DFT results

(111) face of Si with one Si–H bond per top-layer atom, ordered monolayer of the alkyne C20H38 (Si-H* + R-C≡CH → Si-CH=CHR*, R = octadecyl) by r2SCAN+rVV10 on rev-vdW-DF2 geometries (remark: this kind of calculation missed its lab check) → packing density with the lowest energy per molecule among 3.13, 3.91 and 5.21 3.91 molecules/nm²
Hf-substituted rutile TiO2 (1 Hf_Ti per 8-f.u. cell), (110) film clamped to the lattice of IrO2, space group Imm2, the ideal rutile cell's axes a ≤ b by PBEsol (remark: the same calculation in PBEsol on the r2SCAN+rVV10 structure missed its lab check; functionals give different space groups; for one orientation of the dopants) → ε∞,aa 7.06, b-axis optical permittivity 7.06, high-frequency dielectric constant along c 7.36
single W adatom at a step running parallel to the close-packed rows of W(110) by transition-state theory on r2SCAN+rVV10 (remark: this method missed its lab check on barriers; the slab's magnetism may be an artefact) → adatom jump rate per path on the terrace at 25 °C 3.6e-05 s⁻¹, adatom jump rate per path on the terrace at 100 °C 0.080 s⁻¹, adatom jump rate per path on the terrace at 250 °C 520 s⁻¹, adatom jump rate per path on the terrace at 400 °C 67000 s⁻¹
monoclinic HfO2 (P21/c), interstitial Ta, charge -2, spin 1/2, about C1 symmetry, nucleus: Hf with 7 O at 2.09 to 2.26 Å, 2.86 Å from the atom with the most spin by DD-PBE0 on HSE06 geometries (remark: hardly checked against measurements for such a metal; this charge is never the stable one; the orbital term is left out, and may be large; the isotropic part lacks core polarization) → isotropic component of the ¹⁷⁷Hf hyperfine tensor -13.3 MHz, b(¹⁷⁷Hf) in A∥ = a + 2b -2.03 MHz
beta-Si3N4 (P63/m), vacancy of Si next to interstitial O, charge +3, C1 symmetry by RPBE at r2SCAN's lattice → average O–N bond length over 2 bonds to the defect O 1.420 Å
gas-phase dissociation Ru(acac)2 → Ru(acac) + acac, acac: acetylacetonato by B2GP-PLYP-D3(BJ)//ωB97X-D3(BJ) (remark: not checked against measurements; a ground state's spin is unsure) → dissociation energy at 0 K 4.69 eV
OH-terminated amorphous Al2O3 (7.2 OH nm⁻²), reaction O-H* + HfCpCl3 → O-HfCl3* + CpH (HfCpCl3 = trichloro(cyclopentadienyl)hafnium), 1.11 nm² supercell, gas pressure 10 Pa by transition-state theory on rev-vdW-DF2//r2SCAN+rVV10 (remark: this method missed its lab check on sticking probabilities; a higher saddle may lie on the way; includes a surface proton's move; one patch of a glass that a learned potential made; other bonds change too; the slab has a lower form; with estimated vibrations) → log10 of the net rate per site in s⁻¹ at 150 °C, ignoring competing reactions 0.9, log10 of the net rate per site in s⁻¹ at 250 °C, ignoring competing reactions 1.8, log10 of the net rate per site in s⁻¹ at 350 °C, ignoring competing reactions 1.0, log10 of the net rate per site in s⁻¹ at 450 °C, ignoring competing reactions 0.4
cubic diamond (C), substitutional Cu (CuC), charge state -1, 2 unpaired electrons by r2SCAN + T-matrix (remark: not checked against measurements; leaves out scattering by the defect's spin or reorientation; rough, as its spin state depends on the k-points) → frequency of resonant phonon scattering 6.3 THz
surface-bound CHC on the mixed Ni/Si-terminated (111) plane of NiSi, A = 1.16 nm² by rev-vdW-DF2 (remark: the surface itself rearranges) → eΦ at an adsorbate coverage of 10.4 per nm² 3.40 eV, average QTAIM (Bader) charge per adsorbate at 10.4 nm⁻² -1.37 e
amorphous Ga-Zn oxide (Ga:Zn = 5:1), Zn atom (neighbours O at 1.88, 1.92, 1.97 and 2.00 Å; nearest metal Ga at 3.00 Å; 2.52 Å from the defect) at interstitial H (charge +1; as a hydroxyl; nearest metals Ga at 2.5 Å, Ga at 2.5 Å, Zn at 2.5 Å, Zn at 2.5 Å and Ga at 2.6 Å) by LAK on r2SCAN geometries (remark: such values missed their lab check; a learned potential made the glass; includes a lasting rearrangement of the glass) → ⁶⁷Zn quadrupolar coupling constant C_Q 18.9 MHz, asymmetry parameter η of the electric field gradient tensor 0.17
Y3In5 (Cmcm), r2SCAN structure, axes b < a < c by r2SCAN+SOC → ρλ along the a axis at constant λ 21.4 ×10⁻¹⁶ Ω m², (ρ₀λ)_b, constant mean free path 30.3 ×10⁻¹⁶ Ω m², ρ₀λ product along c (constant mean free path approximation) 22.5 ×10⁻¹⁶ Ω m², ρλ (constant λ, from direction-averaged σ) 24.1 ×10⁻¹⁶ Ω m²
amorphous In-Ga-Zn oxide (In:Ga:Zn = 10:1:1), O atom (of a hydroxyl; neighbours Zn at 2.16 Å (which has 4 O), In at 2.31 Å (6 O), In at 2.34 Å (6 O); H at 0.980 Å; 0.98 Å from the defect) at interstitial H (charge -1; as a hydroxyl; nearest metals Zn at 2.5 Å, In at 2.6 Å, In at 2.6 Å, In at 3.0 Å and In at 3.3 Å) by r2SCAN ΔSCF (remark: a learned potential made the glass; it may ionize in a larger cell; metals trap two of the electrons, and in HSE06 such forms are almost never as stable as charge +1; without the cell's charged background, about 0.2 eV higher per unit of positive charge) → EB(O 1s) − ⟨EB(O 1s, defect-free film)⟩ 1.36 eV
one phosphorus atom replacing a host atom in the outermost atomic plane of the stepped (10-15) face of ruthenium by BEEF-vdW on rescaled rev-vdW-DF2 geometries (remark: the same calculation in rev-vdW-DF2 missed its lab check on pure metals) → formation energy of substitutional P at the Ru site relative to PH3(g) − 3/2 H2(g) and Ru(s) -2.44 eV, segregation energy E_seg with respect to the same type of site at a depth of 3.9 Å (negative if this site is favoured) -2.76 eV
gaseous CF3NF2⁻, doublet, much stretched, anion of: pentafluoromethylamine by ωB97X-D3(BJ) → lowest F Hirshfeld atomic charge -0.52 e, maximum F partial atomic charge (Hirshfeld) -0.11 e, C partial atomic charge (Hirshfeld) 0.17 e, N partial atomic charge (Hirshfeld) -0.18 e, minimum Hirshfeld spin population on any F atom 0.00, highest fluorine atomic spin population (Hirshfeld) 0.34
gas-phase reaction B(OiPr)3 + H2S → B(OiPr)2(SH) + iPrOH by transition-state theory on CCSD(T)//PBE0-D3(BJ) (remark: not checked against measurements; the barrier from the reactants' complex may be much higher) → common logarithm of the pseudo-unimolecular rate constant in s⁻¹ at 200 °C with the co-reactant at 100 Pa -11.2, common logarithm of the pseudo-unimolecular rate constant in s⁻¹ at 300 °C with the co-reactant at 100 Pa -8.8, common logarithm of the pseudo-unimolecular rate constant in s⁻¹ at 400 °C with the co-reactant at 100 Pa -7.2
Re adatom on free-standing graphene with a tetravacancy (one C and its three nearest neighbours removed), initial adsorption site, periodic layer of 68 atoms per supercell by r2SCAN+rVV10 → work function on the side with the atom 4.56 eV
an isolated pair of neutral Si and Pb atoms, lowest electronic state found, spin-unrestricted by scalar-relativistic r2SCAN → 2M_S at R = 2 Å 2, 2M_S at R = 2.2 Å 2
low-quartz SiO2 (0001) surface covered with geminal silanols at 9.7 OH groups per nm², etch step (*O)SiF3 + H2S(g) → *OH + SiF3(SH)(g) (H2S breaking the last Si-O back bond; once the site has reacted with 1 HF), in-plane cell area of 1.44 nm² by rev-vdW-DF2//r2SCAN+rVV10 (remark: not checked against measurements) → E_ads of the reactant (negative if bound) -0.41 eV, overall reaction energy (isolated reactants to isolated products) 0.50 eV, energy of the adsorbed products relative to the separated reactants 0.16 eV, energy required to desorb the volatile reaction product 0.34 eV
gaseous Si(NMe2)(OMe)3, name: (dimethylamino)trimethoxysilane by binary-encounter-Bethe (BEB) theory on Hartree-Fock orbitals with an ωB97M-V threshold (remark: not checked against measurements) → total electron-impact ionization cross section at 70 eV 22.2 Å², total electron-impact ionization cross section at 100 eV 22.2 Å², total electron-impact ionization cross section at 200 eV 18.2 Å², total electron-impact ionization cross section at 500 eV 11.0 Å², total electron-impact ionization cross section at 1000 eV 6.71 Å²
an antiparallel bilayer of Bi2Se3 on InSe sliding from AbbA BaCbA to AbbA CbAcB stacking, sites lettered from the bottom, anions in capitals, strained to a common lattice by LDA (remark: not checked against measurements; the LDA lacks long-range dispersion) → interlayer binding energy (in AbbA CbAcB stacking) 13.25 meV/Å²
the reaction SiCl2F* → SiClF* + Cl* on Co/Si-terminated CoSi(100) by rev-vdW-DF2 (remark: not checked against measurements) → surface reaction energy ΔE, each adsorbate in its own cell 0.16 eV
pair of neutral Kr and Rb atoms in vacuum, lowest-energy state found, with respect to the isolated atoms by scalar-relativistic LDA (remark: not checked against measurements) → pair potential V(r) at r = 2.2 Å 3.539 eV, pair potential V(r) at r = 2.4 Å 1.720 eV, pair potential V(r) at r = 2.6 Å 0.797 eV, pair potential V(r) at r = 2.8 Å 0.342 eV, pair potential V(r) at r = 3 Å 0.126 eV, pair potential V(r) at r = 3.25 Å 0.012 eV
bare C54-TiSi2(001), surface Si atom (bonded to 2 Si and 4 Ti, and to B of the adsorbate; level with the adsorbate-free surface's top heavy atom) beside intact adsorbed BF3, coverage 0.64 per nm² by RPBE ΔSCF on r2SCAN+rVV10 geometries (remark: its lab check passed, but had no case like this; the thin slab distorts; the surface is metastable, as it has a lower form) → Si 2p3/2 BE (vs. EF, one-point calibration to experiment) 98.92 eV, binding energy offset of the silicon 2p3/2 photoemission peak from the substrate's own peak -0.16 eV
amorphous InGaZnO4, O atom (bonded to 2 In, 1 Ga and 1 Zn; 3.26 Å from the defect) at an O vacancy (charge 0; the missing O was bonded to 1 Ga and 3 Zn; nearest metals Zn at 1.7 Å, Zn at 1.8 Å, Ga at 1.8 Å, Zn at 2.6 Å and In at 3.4 Å) by r²SCAN (remark: not checked against measurements; a learned potential made the glass; with the core hole its sign may differ) → initial-state O 1s core-level shift (CLS) from the mean O binding energy in the defect-free film 0.22 eV, initial-state chemical shift of the O 1s XPS binding energy from the same atom's defect-free value -0.16 eV